1. HfTiGe2 [Pmma], +3% biaxial strain in the (001) plane: PBEsol volume 17.2 Å³/atom
2. LuTaO4 [P2/c], +3% biaxial strain in the (001) plane, other dimensions held: PBE mean distance to the nearest neighbour 2.004 Å, shortest distance from Lu to its first shell of neighbours 2.218 Å, longest distance from Lu to its first shell of neighbours 2.380 Å
3. GaSc3C [Pm-3m]: PBE (remark: doubtful) density of states within about 0.2 eV of the Fermi level 0.162 states/eV per atom
4. CaNa2H2Cl2 [P4/mmm]: SevenNet-l3i5+D3(BJ) (machine-learned potential) volume 23.5 Å³/atom